First-principles data

We ran r2SCAN meta-GGA on orthopyroxene-type CoSiO3 and found that its shear modulus is 59 GPa and its Young's modulus is 149 GPa. When Ag2LaRbSb2 (#164) is calculated with r2SCAN+rVV10, the E_f is -0.7 eV per atom. We ran r2SCAN meta-GGA on V4Ni2P3 (Amm2) and found that its net spin moment is 0.0 μB per atom. When a He_{i} center in Nb4O5 (#137) is calculated with r2SCAN meta-GGA, the binding energy of an extra helium atom to the host lattice is -1.50 eV, the V(host + one He atom) − V(host) is 3.1 Å^3 and the net cell magnetic moment change ΔM for one added He atom is 0.00 Bohr magnetons. When SnMnNa2O4 (#10) is calculated with r2SCAN+U, the shear modulus is 62 GPa and the Young's modulus is 155 GPa. We ran r2SCANh on Ag8Zn16B8O31Se (Cm) and found that its volume per atom is 11 Å³/atom. We ran a learned potential, in random cells that it relaxed and DFT didn't on Li5GaGe2O8 (Pc) (pair: Ga Li) and found that its ordering energy ΔE_ord from a machine-learned interatomic potential, in cells optimised with that potential and not with DFT is 33 meV per atom. When Nb12CuBi3O36 (#1) is calculated with r2SCAN meta-GGA, the volume per atom is 13 Å³/atom. We ran DD-r2SCANH with spin-orbit coupling on Ti3Cd2O8 (#12) and found that its offset of the lowest direct gap above the band gap computed with DD-r²SCANH is 0.12 eV. As measured, WCaO4 (scheelite, I41/a) has a density of 6.1 g/cm³ (specific gravity). We ran HSE06 hybrid DFT on WCaO4 (#13) and found that its calculated minimum direct band gap is 5.30 eV, its density ρ is 6.16 g/cm³ and its energy relative to competing phases is 26 meV per atom. We ran optB86b-vdW on InBiSe3 (#160) and found that its net spin moment is 0.0 μB per atom. When IrZr (1 3 1) (#63) is calculated with BEEF-vdW, on RPBE's structures, the BEEF-vdW oxygen adsorption energy E_ads is -2.05 eV. We ran r2SCAN meta-GGA on CuZr3S (#63) and found that its volume per atom is 19 Å³/atom. When ordered Sc0.25Al0.75N (#8) is calculated with G0W0 from r2SCAN, the one-shot GW band gap is 5.45 eV. When Pd3Rh (#139) is calculated with r2SCAN meta-GGA, the E_f is 0.1 eV per atom. When CaBi6O20P4 (#2) is calculated with HSE06 hybrid DFT, the calculated band gap is 5.0 eV. We ran RPBE on ZnRh2Y2 (0 0 1) (#71) and found that its O adsorption energy (RPBE) is -2.10 eV, its OH adsorption energy (RPBE) is -1.96 eV and its RPBE-calculated ΔE_ads(O) − ΔE_ads(OH) is -0.13 eV. When Ni3ZrSi2 (#12) is calculated with a learned potential, on slabs that it relaxed and DFT didn't, the mean surface energy γ of the equilibrium morphology (slabs relaxed by ML force field, not by DFT) is 2.40 J/m², the percentage area of the dominant form in the equilibrium habit, from slabs optimised with a machine-learned interatomic potential and not DFT is 27.9 %, the Wulff shape flatness (MLIP-relaxed slabs, no DFT relaxation) is 1.04, the elongation of the equilibrium crystal shape from slabs relaxed with a machine-learned potential rather than DFT is 1 and the sphericity of the equilibrium crystal shape from slabs relaxed with a machine-learning potential rather than DFT is 0.96. We ran r2SCAN meta-GGA on SrAu2Ge2 (I4/mmm) and found that its bulk resistivity at room temperature is 23 micro-ohm cm. When Sn3Ba2S8 (#12) is calculated with HSE06 hybrid DFT, the calculated minimum direct band gap is 2.22 eV, the calculated band gap with SOC is 1.95 eV, the density ρ is 4.10 g/cm³ and the energy relative to competing phases is 57 meV per atom. We ran r2SCAN meta-GGA on paraelectric Ta2Bi2SrO9 (#139) and found that its net spin moment is 0.0 μB per atom. When NaGaO2 (Pna21) is calculated with an optimally tuned hybrid with spin-orbit coupling, the calculated band gap is 6.1 eV. We ran r2SCAN meta-GGA on ScCuBaTe3 (0 1 0) (#63) and found that its surface energy σ is 0.5 J/m². When FeHfGe2 (#55) is calculated with r2SCAN meta-GGA, the compression modulus is 137 GPa.